Computed values

HgMgS2 (11-20) surface (space group R3m, rhombohedral), 8.1 Å film; WC; electron affinity χ 4.3 eV
Al4PAs2Sb, (11-20)-cut slab, about 8 Å thick (on the ordered crystal's own axes), with N for the outermost Sb; PBE0@PBE; electron affinity χ 3.4 eV